DFT results

At the r²SCAN+rVV10 level, the V(110)/rock salt-type HfN(001) interface shows a reversible work per unit area to separate the interface into two free surfaces of 3.91 J/m^2, a work of adhesion (lesser of the work of separation and twice the metal surface energy) of 3.91 J/m^2, a contact angle of 70 degrees and an equilibrium interface separation deq of 2.23 Å.

According to r²SCAN+rVV10, the Ir(001)/ruthenium diboride-type OsB2(210) interface has a reversible work per unit area to separate the interface into two free surfaces of 4.33 J/m^2, a work of adhesion (lesser of the work of separation and twice the metal surface energy) of 4.33 J/m^2, a contact angle of 77 degrees and an equilibrium interface separation deq of 1.33 Å.

At the r²SCAN+rVV10 level, P4/nmm LaCuOSe(102) on P63/mmc K3Sb(10-11) shows a work per unit area to separate the interface into two free surfaces of 0.60 J/m^2, a minimum distance across the interface d_min of 2.65 Å and an interface dipole of 1.23 eV.

According to r²SCAN+rVV10, Au(111)/BaAl2O4(0001) (remark: this method failed a lab check: work of separation) has a work per unit area to separate the interface into two free surfaces of 1.00 J/m^2.